{"compound": "BaSiS₃", "space_group": "C2/c", "method": "r2SCAN+rVV10", "elastic shear modulus [GPa]": 15.7, "Young modulus [GPa]": 40.9, "Poisson's ratio σ": 0.30, "mass density [g/cm3]": 2.98, "bulk modulus −V(∂P/∂V) [GPa]": 33.0, "Ranganathan–Ostoja-Starzewski anisotropy index": 0.52}
{"compound": "Ti₃TaN₄", "space_group": "Pm-3m", "method": "r2SCAN meta-GGA", "elastic shear modulus [GPa]": 195, "Young modulus [GPa]": 484, "Poisson's ratio σ": 0.24, "mass density [g/cm3]": 8.06, "bulk modulus −V(∂P/∂V) [GPa]": 313, "Ranganathan–Ostoja-Starzewski anisotropy index": 0.37}
{"compound": "BaLaPd₂Sn₄", "space_group": "Amm2", "method": "r2SCAN meta-GGA", "elastic shear modulus [GPa]": 29.4, "Young modulus [GPa]": 77.0, "Poisson's ratio σ": 0.31, "mass density [g/cm3]": 7.50, "bulk modulus −V(∂P/∂V) [GPa]": 66.8, "Ranganathan–Ostoja-Starzewski anisotropy index": 0.35}
{"compound": "La2RhPdGe4", "space_group": "Amm2", "method": "r2SCAN meta-GGA", "elastic shear modulus [GPa]": 40.9, "Young modulus [GPa]": 108, "Poisson's ratio σ": 0.32, "mass density [g/cm3]": 7.73, "bulk modulus −V(∂P/∂V) [GPa]": 101, "Ranganathan–Ostoja-Starzewski anisotropy index": 0.23}